Σ = 11 (113) grain boundary in iridium modeled in a 2-fold cell with an interstitial nitrogen impurity at site 1
functional: r2SCAN (CP2K, on a learned potential's structure)
area-specific resistance: 0.3482 fΩ m²

Ru (11-23) GB + 2 O (interstitial, sites 1 and 2)
functional: LDA (SIESTA, unrelaxed, minimal basis)
area-specific resistance: 0.5088 fΩ m²

clean Cu Σ3(112) GB
functional: LDA (SIESTA, on a learned potential's structure, single-ζ)
area-specific resistance: 0.1017 fΩ m²

Cu Σ11(113) grain boundary with S at interstitial site 2 and O substituted at the tight site (2-fold supercell)
functional: LDA (SIESTA, on a learned potential's structure, single-ζ)
area-specific resistance: 1.548 fΩ m²